Computed values

According to r2SCAN+rVV10 on r2SCAN geometries, one impact of a neutral 25 eV Ne atom on Si(100)-(2×1):F with one F per dimer Si atom (polar angle 0°, aim 0.1 Å from highest Si, trajectory clearing F at 1.5 Å above the top by 0.59 Å and Si at the top by 0.10 Å, T<sub>slab</sub> = 0 K) (remark: not checked against measurements; one trajectory, not a mean) has a lasting energy change (of the relaxed slab and whatever left it, at rest, over the untouched slab and the free projectile) of 3.23 eV.